crystal  symmetry  system  functional  remark  result
half-Heusler GePtTi  -  v_Ge, in the growth limit that most favours this defect  r2SCAN with HSE06 band edges  further charges may be stable  formation energy in the +1 charge state with the Fermi level at the valence band maximum 2.80 eV; formation energy in the 0 charge state with the Fermi level at the valence band maximum 3.35 eV; formation energy in the -1 charge state with the Fermi level at the valence band maximum 3.95 eV; formation energy in the -2 charge state with the Fermi level at the valence band maximum 4.88 eV; formation energy in the -3 charge state with the Fermi level at the valence band maximum 5.94 eV; formation energy in the -4 charge state with the Fermi level at the valence band maximum 7.11 eV
Ag2HgSnS4  I-42m  (001) surface, ending in half a plane of Ag over 2 S, from the bulk band edges  HSE06  -  IP 5.72 eV
P3Sn  R-3m  P and Sn on each other's sites, charge: 0  r2SCAN  -  energy cost of swapping two nearby atoms 0.84 eV
alpha-O2Te  P4_12_12  N_O  r2SCAN with HSE06 band edges  -  charge-state transition level (+2/+3) referenced to the VBM 1.05 eV; charge-state transition level (+2/+3) under the CBM 3.11 eV